Simulation summary

crystal & symmetry & method & remark & formation enthalpy [eV/atom] \\
\hline
Co4Sb4TeS3 & P1 & MACE-MPA-0 (machine-learned potential) & - & -0.30 \\
Cu$_{8}$Au & I4/mmm, No. 139 & DFT-r2SCAN & - & -0.01 \\
Na2FeBr4 & Cmmm & DFT-PBEsol & - & -1.15 \\
Sr3SiO & Pnma & r2SCAN+D4 & - & -1.50 \\
SrBa$_{5}$SO$_{5}$ & Cm, No. 8 & r2SCAN+D3(BJ)-ATM & - & -2.72 \\
VOF3 & Cmc21 & DFT (LDA) & doubtful: it includes the strain energy of another functional's geometry & -2.80 \\
In3GaAl4As8 & Pm & DFT-HSE06 & - & -0.49 \\
PtCoF$_{6}$ & P$\bar{3}$1c, No. 163 & DFT-PBEsol & - & -1.48 \\
YTlSeTe & P-6m2 & r2SCAN+rVV10 & - & -1.42 \\
RuB2 & Pmmn & SevenNet-0 (machine-learned potential) & - & -0.31 \\
InZr$_{3}$C & Pm$\bar{3}$m, No. 221 & DFT-r2SCAN & - & -0.68 \\
dicobalt germanide & Pnma, No. 62 & DFT-PBEsol & - & -0.22 \\